InGaAl3B3N8 (space group Pm); WC (remark: doubtful: it includes the strain energy of another functional's geometry); enthalpy of mixing ΔH$_{mix}$ from the Pm end members Ga$_{2}$Al$_{3}$B$_{3}$N$_{8}$ and In$_{2}$Al$_{3}$B$_{3}$N$_{8}$: 13.11 meV/atom